| Formula | Symmetry | Case | Theory | Remark | Result |
|---|---|---|---|---|---|
| HfTi₃C₃Si | R3m | +1% [0001] uniaxial strain | PET-OMAD-S (machine-learned potential) | - | energy relative to the unstrained structure 1.097 meV per atom; uniaxial stress σ (positive in tension) 2.864 GPa |
| Ti₂PtNiSi₂ | R3m | -1.2% [112̄0] uniaxial strain | PET-OMat-S+D3(BJ) (machine-learned potential) | - | energy relative to the unstrained structure 1.570 meV per atom; uniaxial stress σ (positive in tension) -2.654 GPa |
| Ba2LaCoO6 | Fm-3m | +2% biaxial strain in the (001) plane, other dimensions held | PET-OMat-S (machine-learned potential) | - | energy relative to the unstrained structure 7.696 meV per atom; average in-plane normal stress (+ tensile, − compressive) 3.749 GPa |
| MnNi6Zn | P-6m2 | -3.6% uniaxial strain along [1-100], other dimensions held | PBEsol | doubtful | energy relative to the unstrained structure 15.77 meV per atom |